DFT results

crystal & symmetry & case & theory & result \\
\hline
LaNbF$_7$ & P2$_1$/c & - & r²SCAN+rVV10 & computed least direct gap 2.75 eV \\
BiGaO3 & Pmc21 & - & HSE06 & computed band gap 3.65 eV \\
Ca$_2$PbTe$_3$ & I4/mmm & - & a photovoltaic cell's simulation (drift-diffusion, with HSE06's gap and AMSET on r²SCAN's bands) & cell efficiency under the laser at 638 nm 24.6 %; fill factor under the laser at 638 nm 77 %; short-circuit current per watt under the laser at 638 nm 515 mA/W; open-circuit voltage under the laser at 638 nm 0.62 V \\
MgZnNiPtS$_4$ & Pm & - & r²SCAN+rVV10 & largest atomic moment 0.97 μB; magnetisation 0.00 T; size of the spin polarisation at Fermi level 0.00 %; lead of parallel spins over the best other order -8 meV per magnetic atom \\
Re$_2$Si & Cmcm & - & r2SCAN & bulk modulus 332 GPa \\
YMg2O2(PO4) & C2 & - & r²SCAN+rVV10 & volume 11.6 Å³ per atom \\
Mg$_4$NiMn$_3$O$_8$ & R$\bar{3}$m & (11$\bar{2}$6) slab & r²SCAN+U & surface energy 1.50 J/m² \\
Hg$_2$ZnO$_3$ & P2$_1$/c & - & r²SCAN+rVV10 & net magnetic moment 0.00 μB per atom \\